α-Mn₃O₄ | PBE (remark: not the ground state) | lattice parameter a: 5.814 Å | unit-cell edge length c: 9.639 Å [experiment: a = 5.76, c = 9.41 Å (hausmannite)]
SiC4 (R3m) | PBE | lattice parameter a: 2.777 Å | unit-cell edge length c: 34.17 Å
Hf₂N₆NbTa₃ (P6̄m2), Sb_Nb, 1 in every 4 substituted | PBEsol | lattice parameter a: 3.011 Å | unit-cell edge length c: 16.62 Å | ⟨d⟩ from the doped site to its 6 NNs: 2.337 Å | atomic volume change ΔΩ/Ω0: 1.459 %
Ge5SiN8 (R-3m), O substituting for N (next to 4 Ge), 1 in 16 | PBE | lattice parameter a: 5.850 Å | unit-cell edge length c: 14.29 Å | ⟨d⟩ from the doped site to its 4 NNs: 2.050 Å | atomic volume change ΔΩ/Ω0: 1.522 %
PbScY (I4/mmm) | PBE | lattice parameter a: 4.494 Å | unit-cell edge length c: 16.35 Å | mass density: 6.860 g/cm³ | average distance from each atom to its closest neighbor: 3.145 Å | smallest interatomic separation: 3.120 Å
MnP₄Rh (P2/m) | LDA | lattice parameter a: 5.023 Å | length of lattice vector b: 2.766 Å | unit-cell edge length c: 5.712 Å
NNbTa (P31m), Cl_N (site 2 of 2), 1 in every 9 substituted | r2SCAN | lattice parameter a: 5.369 Å | unit-cell edge length c: 5.002 Å | ⟨d⟩ from the doped site to its 6 NNs: 2.342 Å | atomic volume change ΔΩ/Ω0: 3.584 %
BiSbSTe2 (C2/m) | PBE+D3(BJ) | lattice parameter a: 19.51 Å | length of lattice vector b: 4.192 Å | unit-cell edge length c: 7.277 Å | mass density: 6.950 g/cm³ | average distance from each atom to its closest neighbor: 2.951 Å | lattice angle β of the conventional cell: 97.05 degrees